DFT results

PBE predicts that Hf5TaN6 (space group Amm2) (-1.6% biaxial strain parallel to (001)) has a cell parameter a of 5.372 Å, a b of 3.068 Å, a c of 16.36 Å, a density ρ of 14.25 g/cm³, a mean NN distance of 2.227 Å and a shortest center-to-vertex distance in the Hf coordination polyhedron of 2.229 Å.

PBE gives CoRh (space group P4/mmm) a density of states N(E) averaged over approximately E_F ± 0.2 eV of 1.240 states/eV per atom, a spin polarization P close to the Fermi level of -30.31 % and a largest local magnetic moment (spin contribution) of 1.858 Bohr magnetons.